optB88-vdW//rev-vdW-DF2 gives MoOF4* + AlH3* → AlH3F* + MoOF3* on Mo(110) (remark: the same calculation in rev-vdW-DF2 missed its lab check; a reactant or product has no intact minimum; further bonds break past the saddle) an activation barrier from reactants adsorbed at infinite separation of 0.45 eV.

RPBE//rev-vdW-DF2 predicts that the reaction Ru(CH2CHCHCH2)(PhEt)* + O* → Ru(cyclo[C(CHCH3)CHCHCHCHCH])(CH2CHCHCH2)* + OH* on Ru(10-11) (PhEt: ethylbenzene) (remark: the barrier may be far too high, as the path may not begin at the reactant's lowest pose) has an activation barrier from reactants adsorbed at infinite separation of 1.72 eV.